Computed values

Crystal	Space group	experiment	Functional	Remark	Formation energy [eV per atom]
monoclinic In2Cu2SO3	Cm	-	MACE-MPA-0+D3(BJ) (machine-learned potential)	doubtful: the cells may differ in a second way, such as a distortion that only some of them made, so their differences needn't come from the stated change	-0.99
tetragonal CuAu2Fe	P4/mmm	-	HSE06	-	-0.07
monoclinic ordered In0.25Ga0.75Sb	Pm	-	HSE06	-	-0.22
cubic Rh2ZnO4	Fd-3m	-	r2SCAN	-	-1.14
LaRhNiGa2	I-4m2	-	r2SCAN	-	-0.70
cubic Cu4NiZr	F-43m	-	HSE06	-	-0.12
trigonal Al2Ga3Y	P-3m1	-	PBEsol	-	-0.36
tetragonal V4ScZr3Ge4	I4mm	-	PET-MAD-S 1.6 (machine-learned potential)	-	-0.73
BaZnGe3	I4mm	-	PBEsol	-	-0.38
trigonal TiSiC2	P3m1	-	r2SCAN	-	-0.26
orthorhombic VAg2BaS4	I222	-	BEEF-vdW	-	-0.96
orthorhombic NiIrMo2	Pmmm	-	SCAN	doubtful: it includes the strain energy of another functional's geometry	-0.19
GeSnO4	Cc	-	SevenNet-l3i5 (machine-learned potential)	-	-1.46
monoclinic CuSbS4	C2/c	-	HSE06+D3(BJ)	-	0.00
cubic RuYKH6	F-43m	-	N12	-	-0.25
monoclinic InRbCs2I4	P2/m	-	mBEEF	-	-1.52
rhombohedral Co3PtSr2	R-3m	-	r2SCAN	-	0.01
monoclinic CsCl2	C2/m	-	r2SCAN	-	-1.56
rhombohedral Ga2InB2P5	R3m	-	optB88-vdW	doubtful: it includes the strain energy of another functional's geometry	-0.07
orthorhombic ZnSrO2	Cmcm	-	r2SCAN	-	-2.32
cubic Ni7Au	Fm-3m	-	PBEsol	-	0.08
monoclinic Ti2ZrCaO7	C2	Ti2ZrCaO7 (zirconolite, C2/c): formation enthalpy = -3713.8 kJ/mol (298.15 K, oxide melt solution calorimetry)	HSE06	doubtful: it includes the strain energy of another functional's geometry	-3.33
YIn2SbTe6	Pm	-	r2SCAN	doubtful: it includes the strain energy of another functional's geometry	-0.62
hexagonal TlBaSe6I	P-6m2	-	SevenNet-0 (machine-learned potential)	-	-0.55
trigonal VTiTa3N5	P3m1	-	r2SCAN+SOC	-	-1.36
Ca4ClF3At4	I-42m	-	rVV10	-	-2.61
monoclinic ordered Sr0.5Ca2.5Ga2As4	C2	-	PBEsol	-	-0.85
orthorhombic Ni2YLa2	Cmmm	-	r2SCAN+rVV10	-	-0.20
orthorhombic CoCa2O3	Immm	-	HSE06	-	-2.41
trigonal Pt2ZrS3Se3	P3m1	-	r2SCAN	doubtful: it includes the strain energy of another functional's geometry	-0.80
orthorhombic Pd2Sc	Fddd	-	LDA	-	-0.85
hexagonal AgKTe	P63/mmc	-	SevenNet-0 (machine-learned potential)	-	-0.69